Rh4MgGe6 (No. 121)
functional: r²SCAN
L* value: 75
a* (CIELAB colour): -2
yellowness (b*): 2
chroma in the CIE L*a*b* colour space: 2

HfFe2Sb (No. 225)
functional: r²SCAN
L* value: 71
a* (CIELAB colour): 2
yellowness (b*): -2
chroma in the CIE L*a*b* colour space: 3

AuIr2Hf (No. 123)
functional: r²SCAN
L* value: 77
a* (CIELAB colour): 3
yellowness (b*): -5
chroma in the CIE L*a*b* colour space: 6

Cu12Pd3Ni (No. 123)
functional: r²SCAN
L* value: 83
a* (CIELAB colour): 1
yellowness (b*): 5
chroma in the CIE L*a*b* colour space: 5